Task: estimate the r2SCAN+rVV10 result for amorphous La92Hf8 oxide (remark: a learned potential made the glass).
Answer: mean Born charge (Hf) 4.72 e, mean Born charge (La) 4.07 e and mean Born charge (O) -2.68 e

Task: estimate the r2SCAN+rVV10 result for amorphous Ge38As21Se41 (remark: a learned potential made the glass).
Answer: mean Born charge (As) -0.05 e, mean Born charge (Ge) 1.98 e and mean Born charge (Se) -1.80 e

Q: What does r2SCAN+rVV10 give for melt-quenched amorphous La₂O₃-Al₂O₃-ZrO₂ (molar ratio 44.3:29.6:26.1) (remark: a learned potential made the glass)?
A: The mean Born charge (Al) is 2.72 e, the mean Born charge (La) is 4.08 e, the mean Born charge (O) is -2.37 e and the mean Born charge (Zr) is 4.79 e.

Task: estimate the r2SCAN+rVV10 result for melt-quenched amorphous Ta₂O₅-TeO₂ (molar ratio 18.3:81.7) (remark: a learned potential made the glass).
Answer: mean Born charge (O) -2.38 e, mean Born charge (Ta) 6.55 e and mean Born charge (Te) 4.48 e

Task: estimate the r2SCAN+rVV10 result for melt-quenched amorphous S₅₀Ge₃₆Se₁₄ (remark: a learned potential made the glass).
Answer: mean Born charge (Ge) 2.48 e, mean Born charge (S) -1.46 e and mean Born charge (Se) -1.20 e

Task: estimate the r2SCAN+rVV10 result for melt-quenched amorphous Ta₂O₅-ZrO₂-SiO₂ (molar ratio 42.9:45.7:11.4) (remark: a learned potential made the glass).
Answer: mean Born charge (O) -2.45 e, mean Born charge (Si) 3.80 e, mean Born charge (Ta) 6.01 e and mean Born charge (Zr) 5.34 e

Task: estimate the r2SCAN+rVV10 result for melt-quenched amorphous As₃₇Se₃₄Te₂₉ (remark: a learned potential made the glass).
Answer: mean Born charge (As) 1.48 e, mean Born charge (Se) -1.28 e and mean Born charge (Te) -0.40 e

Task: estimate the r2SCAN+rVV10 result for melt-quenched amorphous Si₀.₇Y₀.₂₄Al₀.₀₆O₀.₇₄N₀.₇₄ (remark: a learned potential made the glass).
Answer: mean Born charge (Al) 2.79 e, mean Born charge (N) -2.37 e, mean Born charge (O) -2.04 e, mean Born charge (Si) 3.17 e and mean Born charge (Y) 3.70 e

Task: estimate the r2SCAN+rVV10 result for melt-quenched amorphous Al₂O₃-SiO₂-P₂O₅ (molar ratio 35.3:52.9:11.8) (remark: a learned potential made the glass).
Answer: mean Born charge (Al) 2.74 e, mean Born charge (O) -1.64 e, mean Born charge (P) 3.50 e and mean Born charge (Si) 3.15 e

Q: What does r2SCAN+rVV10 give for amorphous Al32B31Si25Zr12 oxide (remark: a learned potential made the glass)?
A: The mean Born charge (Al) is 2.79 e, the mean Born charge (B) is 2.25 e, the mean Born charge (O) is -1.74 e, the mean Born charge (Si) is 3.32 e and the mean Born charge (Zr) is 4.31 e.

Task: estimate the r2SCAN+rVV10 result for melt-quenched amorphous HfO₂-Nb₂O₅-ZrO₂ (molar ratio 61.4:13.6:25) (remark: a learned potential made the glass).
Answer: mean Born charge (Hf) 5.16 e, mean Born charge (Nb) 5.92 e, mean Born charge (O) -2.52 e and mean Born charge (Zr) 5.26 e

Task: estimate the r2SCAN+rVV10 result for melt-quenched amorphous ZrO₂-La₂O₃ (molar ratio 75:25) (remark: a learned potential made the glass).
Answer: mean Born charge (La) 4.24 e, mean Born charge (O) -2.62 e and mean Born charge (Zr) 5.02 e

Q: What does r2SCAN+rVV10 give for melt-quenched amorphous In₂O₃-WO₃-Al₂O₃ (molar ratio 62.4:29.1:8.5) (remark: a learned potential made the glass)?
A: The mean Born charge (Al) is 2.82 e, the mean Born charge (In) is 3.37 e, the mean Born charge (O) is -2.09 e and the mean Born charge (W) is 5.46 e.

Q: What does r2SCAN+rVV10 give for amorphous B54N46 at 2.716 g/cm³ (remark: a learned potential made the glass)?
A: The mean Born charge (B) is 1.89 e and the mean Born charge (N) is -2.22 e.

Task: estimate the r2SCAN+rVV10 result for amorphous Sn52Ga27In11Zn10 oxide (remark: a learned potential made the glass).
Answer: mean Born charge (Ga) 3.09 e, mean Born charge (In) 3.33 e, mean Born charge (O) -2.07 e, mean Born charge (Sn) 4.05 e and mean Born charge (Zn) 2.25 e

Task: estimate the r2SCAN+rVV10 result for melt-quenched amorphous S₈₃Se₉Ge₈ (remark: a learned potential made the glass).
Answer: mean Born charge (Ge) 2.36 e, mean Born charge (S) -0.25 e and mean Born charge (Se) 0.16 e